| Compound | System | Functional | Remark | Result |
|---|---|---|---|---|
| loss of one H atom from adsorbed CH3C(C)CHC(C)CH3 to the Ru(0001) surface, leaving CH3C(C)CHC(C)CH2* and H* | - | rev-vdW-DF2 | this method missed its lab check | activation energy from the adsorbed reactant 1.02 eV |
| CH2NC* → CH2* + CN* on Si-terminated NiSi2(111) | - | RPBE//rev-vdW-DF2 | - | activation energy from the adsorbed reactant 0.94 eV |
| the reaction Mo(acac)3* → Mo(CH3C(O)CC(CH3)O)(acac)2* + H* on Mo(110) | acac: acetylacetonate | r2SCAN+rVV10//rev-vdW-DF2 | the same calculation in rev-vdW-DF2 missed its lab check | activation energy from the adsorbed reactant 0.88 eV; transition-state energy referenced to the vapour-phase reactant -6.41 eV |
| SiH2F2(a) → SiH2F(a) + F(a) on the Si-terminated (112) face of the tetragonal polymorph of MoSi2 | - | RPBE//rev-vdW-DF2 | - | activation energy from the adsorbed reactant 0.98 eV; transition-state energy referenced to the vapour-phase reactant 1.07 eV |
| CCHCHCHCO* → CCHCHCHC* + O* on Rh(111) with 7.9 × 10¹⁴ O atoms/cm² present beforehand | lateral cell area: 1.01 nm² | RPBE//rev-vdW-DF2 | the layer rearranges into a higher form than its reference, and a lower one may exist; the barrier may be too high, as the path starts above the reactants' lowest state; the search may have missed a lower arrangement of the layer | activation energy from the adsorbed reactant 1.90 eV; reverse reaction barrier with respect to separately adsorbed products 1.27 eV |
| reaction Al(Me-amd)* → Al* + Me-amd* on Ni(111) | Me-amd: N,N'-dimethylacetamidinate | RPBE//rev-vdW-DF2 | DFT didn't follow the whole path | activation energy from the adsorbed reactant 1.87 eV |
| SiBr4* → SiBr3* + Br* on the Si-terminated TaSi2(10-12) surface | - | rev-vdW-DF2 | this method missed its lab check | activation energy from the adsorbed reactant 0.32 eV; transition-state energy referenced to the vapour-phase reactant -0.20 eV |
| decomposition of chemisorbed or physisorbed CH3C(CH)CH2 to surface-bound CH3C(CH)CH and H on Al/Sc-terminated Al3Sc(111) | - | optB88-vdW//rev-vdW-DF2 | the same calculation in rev-vdW-DF2 missed its lab check | activation energy from the adsorbed reactant 0.48 eV |
| HCN* → CN* + H* on the Sc/Si-terminated ScSi(010) surface (lattice constants c < a < b) | - | r2SCAN+rVV10//rev-vdW-DF2 | the same calculation in rev-vdW-DF2 missed its lab check; the program warned about an electronic state | activation energy from the adsorbed reactant 0.57 eV; transition-state energy referenced to the vapour-phase reactant -1.32 eV |
| splitting of surface-bound SiO into adsorbed oxygen and silicon atoms on Ir(211) | - | optB88-vdW//rev-vdW-DF2 | the same calculation in rev-vdW-DF2 missed its lab check; the saddle has no imaginary mode on a rigid slab | activation energy from the adsorbed reactant 1.27 eV; transition-state energy referenced to the vapour-phase reactant -2.50 eV |
| elementary step CH3* → CH2* + H* on the Ru/Si-terminated (110) surface of RuSi in the CsCl structure type | - | r2SCAN+rVV10//rev-vdW-DF2 | the same calculation in rev-vdW-DF2 missed its lab check | activation energy from the adsorbed reactant 0.63 eV |
| loss of one Br atom from adsorbed BH2Br to the W(110) surface, leaving BH2* and Br* | - | optB88-vdW//rev-vdW-DF2 | the same calculation in rev-vdW-DF2 missed its lab check | activation energy from the adsorbed reactant 0.04 eV; transition-state energy referenced to the vapour-phase reactant -2.87 eV |